Computed values

| compound | space group | system | theory | remark | volume [Å³/atom] |
|---|---|---|---|---|---|
| Rb<sub>2</sub>CuNiCl<sub>6</sub> | P-3m1, No. 164 | - | PET-OMat-S (machine-learned potential) | - | 25.8 |
| AgCuAu<sub>2</sub>Sn<sub>2</sub> | Immm, No. 71 | [100] axis strained uniaxially by -1% | AM05 | doubtful: it relaxed to a cell whose proportions differ from the given one's by over 8% | 18.9 |